Simulation summary

Task: estimate the r²SCAN with spin-orbit coupling result for BiPtTe (No. 31).
Answer: mean spin splitting at the Fermi level in r2SCAN 89 meV

Q: What does r²SCAN with spin-orbit coupling give for Hf<sub>4</sub>Zr<sub>4</sub>N<sub>5</sub> (No. 25)?
A: The mean spin splitting at the Fermi level in r2SCAN is 24 meV.

Task: estimate the r²SCAN with spin-orbit coupling result for CuNb2Te4 (Pm).
Answer: mean spin splitting at the Fermi level in r2SCAN 33 meV

Q: What does r²SCAN with spin-orbit coupling give for Y<sub>4</sub>Au<sub>3</sub>Ge (No. 25)?
A: The mean spin splitting at the Fermi level in r2SCAN is 71 meV.

Q: What does r²SCAN with spin-orbit coupling give for Y2CuGaGe2 (Imm2)?
A: The mean spin splitting at the Fermi level in r2SCAN is 10 meV.

Task: estimate the r²SCAN with spin-orbit coupling result for Bi<sub>3</sub>Te (No. 25).
Answer: mean spin splitting at the Fermi level in r2SCAN 59 meV